formula; space group; functional; remark; net moment [μB/atom]
orthorhombic Na3Dy4Cu24PdO32; No. 44; r2SCAN+U; "4f moments left out; the magnetic order is undecided"; 0.02
trigonal MgB2C2; No. 164; DFT-r2SCAN; -; 0.00
YSc3C3; R3c; DFT-r2SCAN; -; 0.00
monoclinic Pb(CO3)2; No. 14; DFT-r2SCAN; -; 0.00
orthorhombic ScO(NO3); No. 67; rev-vdW-DF2; -; 0.00
tetragonal RbCuZnTe2; No. 119; r2SCAN+rVV10; -; 0.00
monoclinic TaW3B4; No. 6; DFT-PBEsol; -; 0.00
tetragonal CuGaAlO4; No. 91; r2SCAN+U; -; 0.00
monoclinic Ag14RhI3F12; No. 12; DFT-r2SCAN; the magnetic order is undecided; 0.07
monoclinic Cu5Al5SiO12; No. 6; r2SCAN+U+rVV10; -; 0.00
Li4Ag11Al; I4/mmm; DFT-r2SCAN; -; 0.00
tetragonal Ga3I; No. 122; r2SCAN+rVV10; -; 0.00
CdBeTe2; Pna21; r2SCAN+rVV10; -; 0.00
FeTiN2; Pnma; DFT-r2SCAN; -; 0.00
Y16MnGa15O48; P-1; r2SCANh; the magnetic order is undecided; 0.05
Hf2Hg3N; P-3m1; DFT-r2SCAN; -; 0.00